Calculated properties

We ran r²SCAN on Sc on Ga's site next to a vacancy of Ga in wurtzite GaN [P63mc] (net spin 1 μB at charge -2 and 0 μB at charge -3) (remark: this method missed its lab check) and found that its (-2/-3) defect level above the top of the valence band is 1.68 eV and its (-2/-3) defect level below the bottom of the conduction band is 0.69 eV.

When Fe substitutional at the Mo site of freestanding single-layer 2H-MoTe₂ is calculated with r²SCAN+rVV10 + SOC (remark: such values missed their lab check), the (+2/+1) defect level above the top of the valence band is -0.58 eV, the (+2/+1) defect level below the bottom of the conduction band is 1.61 eV, the Fermi-level position of the +2/+1 charge-state transition, with the vacuum level as zero is -5.52 eV, the (+1/0) defect level above the top of the valence band is 0.04 eV, the (+1/0) defect level below the bottom of the conduction band is 1.00 eV and the Fermi-level position of the +1/0 charge-state transition, with the vacuum level as zero is -4.90 eV.

When a Si dangling bond (backed by two O and one Si) near the interface of SiO2 on Si(110) (1.4 Å into the amorphous SiO2 from interface 1, total charge 0, reaction: Si• + H2O → Si-OH + H) is calculated with r²SCAN+rVV10 (remark: one path at one site in one model; the released atom ends up bonded, not free; an end point may not be fully relaxed; more than one step, with one saddle converged; the path dips below its start; not checked against measurements), the energy barrier from the initial state to the transition state is 0.44 eV.

When a T-phase (P42/nmc) Hf₀.₅Zr₀.₅O₂ (001) film with 6 layers of metal ions and vacuum on both sides (Miller indices referred to a 3.6 × 3.6 × 5.2 Å cell, alternating Hf and Zr planes, 1 O each replaced by 2 Cl per surface per 26 Å² cell) is calculated with r²SCAN+rVV10 (remark: not checked against measurements; the film left that phase as it relaxed, and what it became depends on the search), the mean cation–O bond length for 4-coordinate O at the surface is 2.18 Å and the mean QTAIM charge of surface O with 4 nearest-neighbour cations is -1.34 e.

We ran r²SCAN on an In atom (bonded to 6 O; 3.55 Å from the defect) at an O vacancy (charge +2; the missing O was bonded to 4 In; nearest metals In at 1.8 Å, In at 2.3 Å, In at 2.7 Å, In at 2.7 Å and In at 3.4 Å) in amorphous indium-zinc oxide (1:1 In:Zn) (remark: not checked against measurements; a learned potential made the glass; the structure isn't a minimum in HSE06; includes a lasting rearrangement of the glass; without the cell's charged background, about 0.2 eV higher per unit of positive charge; with the core hole its sign may differ) and found that its initial-state chemical shift of the In 1s binding energy from its mean in the defect-free film is -0.35 eV and its In 1s binding energy shift in the initial-state approximation, relative to the same atom without the defect is -0.39 eV.

When polar orthorhombic (Pca21) Hf0.5Zr0.5O2 with La on 6.25% of the cation sites and compensating vacancies on 1.56% of the O sites ((111) film at +1% biaxial strain, one quasi-random Hf15Zr15La2O63 cell, uniform polarization reversal with the polar and spacer layers swapping roles) is calculated with PBEsol (remark: not checked against measurements), the polarization reversal barrier is 39.7 meV per formula unit, the energy of the switched state referenced to the as-built state, dopants staying on the same sites is 21.4 meV per formula unit and the ferroelectric polarization P_s along c, half of the total reversal 2P_s is 43.4 μC/cm².

We ran r²SCAN (VASP) on Ti_Si at the (111) intrinsic stacking fault in Si [Fd3̄m] (in the q = 0 charge state) and found that its Q_Bader(Ti), site nearest the fault plane is 1.2 e, its minimum Ti–Si separation for the site nearest the fault plane is 2.508 Å, its distance of the Ti atom from its nominal position when occupying the site nearest the fault plane is 0.02 Å, its Q_Bader(Ti), far from the fault is 1.2 e, its d_min(Ti–Si) far from the fault is 2.502 Å and its off-center displacement of Ti far from the fault is 0.00 Å.

When the gas-phase dissociative ionization e⁻ + AlBr3(NCMe) → AlBr3⁺ + MeCN + 2 e⁻ (NCMe: acetonitrile) is calculated with PBE0-D3(BJ)//ωB97X-D3(BJ) (remark: not checked against measurements), the thermochemical threshold E_th(0 K) is 11.48 eV.

We ran r²SCAN on H_i defect in amorphous In-Ga-Sn oxide, cation ratio In:Ga:Sn = 4:1:1 (-1 charge state, H–In bond lengths 1.76 Å and 2.32 Å, shortest H···O distance 2.26 Å) (remark: a learned potential made the glass; this method's wavenumbers just missed their lab check) and found that its highest harmonic vibrational frequency of H is 1688 cm^-1 and its net atomic charge of H from Bader analysis is -0.40 e.

When the reaction Si-O + H2 → Si-H + H-O of one molecule with one Si-O bond in amorphous Si2N2O (at the bond with the lowest transition state found) is calculated with PBE0-D3(BJ) on r²SCAN+rVV10 geometries (remark: barely checked against measurements; a learned potential made the glass; probably about 0.2 eV too low, to judge by coupled cluster on molecules; the attacked bond doesn't fully break), the barrier to reaction from the molecule's energetically most favourable state beside the bond is 1.66 eV.

We ran PBEsol (partly with r²SCAN force constants) + T-matrix and Boltzmann transport on Ga_In in ZB InP (uncharged defects, concentration 1×10^20 cm^-3) (remark: the same calculation in r2SCAN missed its lab check) and found that its relative lowering of the 300 K lattice thermal conductivity is 36 % and its 1/κ_defective − 1/κ_pristine at 300 K is 11 m K/kW.

When an N atom (bonded to 2 C and Sn; one of 2 alike) of intact adsorbed Sn(NMe2)4 on clean Mo(110) (adsorbed at an areal density of 0.89/nm²) is calculated with r²SCAN on r²SCAN+rVV10 geometries (remark: at best metastable, as a reacted form is lower), the Bader charge on N in the ground state is -1.28 e, the atoms-in-molecules (AIM) charge on N with the core vacancy present and its charge counted is -1.20 e and the increase in the adsorbate's Bader electron population with the core hole (an overestimate of the charge transfer) is 0.66.

We ran r²SCAN+rVV10 on one H2 molecule in amorphous SiO2 of ordinary density, built by bond switching (at one cell's bottleneck, in a ring of 9 Si and 9 O atoms, centred 2.13 Å from the nearest atom of the undisturbed glass, closest contact H to O 2.24 Å) (remark: the glass is a bond-switching model) and found that its hopping distance for the barrier crossing is 6.0 Å, its max. net displacement of a matrix atom in the diffusion jump is 0.0 Å, its activation energy for that single hop out of the shallower well (coarser computational settings) is 0.53 eV and its hopping barrier for that one jump from its deeper minimum, using coarser settings is 0.53 eV.

We ran optB88-vdW//rev-vdW-DF2 on HCN adsorbed on the Si-terminated Mo₃Si(110) surface (remark: the same calculation in rev-vdW-DF2 missed its lab check) and found that its adsorption energy, with more negative values meaning stronger binding is -1.44 eV and its energy of formation from CH₄(g), NH₃(g) and H₂(g) is 1.66 eV.

We ran HSE06 ΔSCF on r²SCAN+rVV10 geometries on a surface O atom (bonded to 2 Al; 4.9 Å below the adsorbate-free surface's top heavy atom) beside reacted W(NtBu)2(NMe2)2 (turned into C12H31N4W (with H from the slab, on O)) on amorphous Al₂O₃ bearing 7.2 OH groups per square nanometer (adsorbed at an areal density of 0.45/nm²) (remark: its lab check passed, but had no case like this; one small patch, and a learned potential made the glass; the surface is metastable, as it has a lower form; other products may be lower) and found that its O 1s BE (vs. E_vac of the adsorbate-free surface, one-point calibration to experiment) is 534.54 eV and its XPS chemical shift of O 1s from the substrate component is -1.45 eV.

We ran PBEsol on Sc at the Σ5 (310)[001] symmetric tilt grain boundary in fcc Cu (one solute atom per 0.81 nm²) (remark: only its sign in r2SCAN was checked against measurements) and found that its Rice-Wang change in work of separation per solute atom, solute left in its as-cleaved position (negative if embrittling) is 0.79 eV.

We ran harmonic transition-state theory on RPBE//rev-vdW-DF2 on the bond scission of adsorbed H₂O that gives OH* and H* on tungsten (110) and found that its decadic logarithm of the forward rate coefficient in s⁻¹ at 200 °C is 7.5, its decadic logarithm of the forward rate coefficient in s⁻¹ at 300 °C is 8.4, its decadic logarithm of the forward rate coefficient in s⁻¹ at 400 °C is 8.9, its log10 k_b (s⁻¹ per site, unit coverages) at 300 °C is -0.9 and its log10 of the reactive sticking coefficient at 300 °C is -4.4.

When an isolated pair of neutral As and Ba atoms (lowest electronic state found, spin-unrestricted) is calculated with scalar-relativistic r²SCAN, the S² expectation value at an internuclear distance of 2.2 Å is 0.76 and the S² expectation value at an internuclear distance of 2.4 Å is 0.76.

We ran r²SCAN+rVV10 on COS-adsorbed hydroxylated anatase TiO₂ (001) surface, 4.7 terminal OH groups/nm² (0.78 intact molecules per nm²) (remark: the real surface's reconstruction is left out) and found that its length of the shortest O-H···O H-bond, measured from the surface H atom to the acceptor is 2.09 Å, its largest change in S–C bond distance upon adsorption is -0.004 Å and its largest change in C–O bond distance upon adsorption is 0.003 Å.

We ran r²SCAN+rVV10 on the reaction C2H2(g) → C2H2* (addition to dangling bonds; one C atom bonds to each site) at the two atoms of one dimer (bare Ge and bare Ge) on Ge(001)-(2×1) with all other surface sites capped by H (lateral cell area of 2.56 nm²) and found that its final-state C–Ge bond length (shorter of the two bonds formed) is 1.98 Å and its final-state C–Ge bond length (longer of the two bonds formed) is 1.98 Å.

When a proton bound to O at the 180° domain wall on (100) in tetragonal PbTiO3 (coherently strained on SrTiO₃, defect in the +1 charge state at (0.5, 0, 0.5) of the non-polar reference cell, areal defect density on the wall 1/65 Å⁻², flat-wall migration) is calculated with r²SCAN on r²SCAN+rVV10 geometries (remark: not checked against measurements), the barrier to domain-wall motion in the defect-free reference, same wall area is 0.331 eV.

When the gas-phase reaction Ru(cymene)(chd) → Ru(cyclo[C(CH3)CHCHC(CHCH3)CHCH])(chd) + CH3 (chd: 1,3-cyclohexadiene, cymene: p-cymene) is calculated with ωB97M-V//PBE0-D3(BJ) (remark: not checked against measurements), the enthalpy of reaction at 298 K is 334.9 kJ mol⁻¹.

We ran rev-vdW-DF2 on Mo(CH₃NCH₂)/MoSi₂(110) (tetragonal phase, Mo/Si-terminated) and found that its adsorbate net charge from Bader charge analysis is -0.30 e, its work function shift on adsorption at 1 adsorbate per 1.25 nm² is -0.57 eV and its highest unscaled harmonic adsorbate frequency ω_max is 3010 cm^-1.

We ran r²SCAN + Kubo-Greenwood on PBEsol geometries on aluminum atoms randomly occupying iridium lattice sites in Ir [Fm3̄m] (2.9 defects per 100 lattice sites, static lattice, directionally averaged) (remark: not checked against measurements; spin-orbit coupling, which is left out, would probably raise it) and found that its residual resistivity ρ_0 is 10.9 uOhm cm and its ratio of residual resistivity ρ_0 to defect content is 3.8 μΩ cm per % of sites.

We ran PBEsol on (Al, F) co-doped rutile TiO₂ with 1 Al replacing Ti and 1 F replacing O in 8 formula units (coherent (101) epitaxy on MoO₂, most stable of the configurations tested, P1, ideal rutile setting, single-domain state at 0 K, strain held fixed) (remark: the same calculation in r2SCAN+rVV10 missed its lab check; functionals disagree on how polar it is; for one orientation of the dopants; the cell is polar, so this may be a frozen ferroelectric's response; undoped rutile TiO2 comes out much too soft) and found that its relative permittivity normal to the film between −1 and +1 MV/cm is 96.5, its induced polarization along the film normal at E = 1 MV/cm (stiffer bias polarity) is 7.49 μC/cm² and its stored energy density at an out-of-plane field of 1 MV/cm in the stiffer direction is 3.62 J/cm³.

When the reaction CoCp2 → Co(C5H5)* + C5H5* (CoCp2 = bis(cyclopentadienyl)cobalt) at a full inhibitor layer of acetylacetone (enol) (bound by Hacac → C5H7O2* + ½ H2; 2.7 per nm²) on clean Co(0001) (1.47 nm² supercell, gas pressure 10 Pa) is calculated with transition-state theory on rev-vdW-DF2//r²SCAN+rVV10 (remark: not checked against measurements; a structure isn't fully relaxed; a surface atom is drawn up, over an unknown barrier; from a constrained structure, not a true saddle; the final products' energy is unknown; the inhibitors move aside, over an unknown barrier; with estimated vibrations), the lg(r_net / s⁻¹) per site, competing pathways excluded, T = 150 °C is -54.9, the lg(r_net / s⁻¹) per site, competing pathways excluded, T = 250 °C is -44.7 and the lg(r_net / s⁻¹) per site, competing pathways excluded, T = 350 °C is -37.7.

When the (111) face of Hf1 Si1 [Pnma] (outer planes as cut: Hf/Si/Si/Hf at depths of 0.0/0.7/1.0/1.7 Å, axes: 6.9 × 3.8 × 5.2 Å) is calculated with r²SCAN+rVV10//rev-vdW-DF2 (remark: not checked against measurements), the surface energy σ is 2.6 J m⁻².

When solid Ti(C6H10NO2)2(OtBu)2 (C6H10NO2 has SMILES CC([O-])=CC(=O)N(C)C) (2 formula units per primitive cell of the C2/c molecular crystal) is calculated with rev-vdW-DF2, the D_calc is 1.241 g/cc and the length of the unique-axis lattice vector is 15.250 Å.

When substitutional Mo at a top-layer Si site of the Si-terminated CoSi₂(111) surface (molybdenum relaxes away from the ideal site) is calculated with rev-vdW-DF2 (remark: this method missed its lab check on pure metals; the thin clean slab is slightly more stable with its upper planes slid), the substitution energy of Mo for Si relative to bulk Mo and bulk Si is 1.02 eV and the solute segregation energy (zero at the corresponding site 6.1 Å deep, negative where this site is more stable) is 0.50 eV.

When solid In(iPr-amd)2Cl (molecular crystal, space group C2/c, 2 formula units per primitive cell) is calculated with PBE0-D4//rev-vdW-DF2 (remark: the same calculation in rev-vdW-DF2 missed its lab check on differences between like compounds; melting and decomposition are ignored; this method overstates metal-organics' vapor pressures, on average over tenfold), the base-10 logarithm of the vapor pressure in Pa at 25 °C is -2.0, the base-10 logarithm of the vapor pressure in Pa at 125 °C is 3.2, the base-10 logarithm of the vapor pressure in Pa at 175 °C is 4.9, the base-10 logarithm of the vapor pressure in Pa at 225 °C is 6.3 and the subl. temp. (VP = 1 mmHg) is 372 K.

We ran ωB97M-V//ωB97X-D3(BJ) on the gas-phase ligand exchange TiF4 + SiH2Cl2 → TiClF3 + SiH2ClF (remark: not checked against measurements) and found that its activation enthalpy ΔH‡ at 298 K for the singlet pathway from isolated reactants is 60.3 kJ mol⁻¹.

We ran transition-state theory on optB88-vdW//r²SCAN+rVV10 on the reaction C4H9S* → C4H8 + SH* at a full inhibitor layer of butanethiol (bound by BuSH → C4H9S* + ½ H2; 5.7 per nm²) on clean Ru(0001) (slab cell with a surface area of 1.57 nm²) (remark: r2SCAN+rVV10 missed its lab check on layers' densities and losses; a lower path may exist; the loss may only thin the layer; the product isn't quite the equation's; with estimated vibrations) and found that its lg(r_net / s⁻¹) per site, competing pathways excluded, T = 150 °C is -5.0, its lg(r_net / s⁻¹) per site, competing pathways excluded, T = 250 °C is -1.6, its lg(r_net / s⁻¹) per site, competing pathways excluded, T = 350 °C is 0.8 and its lg(r_net / s⁻¹) per site, competing pathways excluded, T = 450 °C is 2.5.